Computed values

Task: estimate the r2SCAN+rVV10 result for a surface O atom (bonded to 2 Hf, and to Hf of the adsorbate; 0.5 Å below the adsorbate-free surface's top heavy atom; one of 3 alike) beside the adsorbed product of the step O-H* + O-HfCl3* → (O)2HfCl2* + HCl (earlier: HfCl4 binds at O-H and loses Cl as HCl) on OH-terminated m-HfO2(001) (7.6 bridging OH nm⁻²) (θ = 0.95 nm⁻²) (remark: the product may have lower forms).
Answer: min. O-Hf bond distance 2.12 Å, largest bonded O–Hf distance 2.17 Å and bond length between surface O and adsorbate Hf 2.01 Å